First-principles data

| Crystal | Space group | Case | Theory | Atomic volume [Å^3/atom] |
|---|---|---|---|---|
| tetragonal MnAu9Cu2 | P4/mmm, tetragonal | at 5 GPa | PET-OMat-S (machine-learned potential) | 16.2 |
| V7Mo2 | C2/m | at 6 GPa | optB88-vdW | 13.6 |
| cubic Y3Tl | Pm-3m, cubic | +0.75% biaxial strain in the (111) plane | SevenNet-0 (machine-learned potential) | 29.3 |
| cubic Hg3CdS4 | P-43m, cubic | - | PET-OMat-S (machine-learned potential) | 26.8 |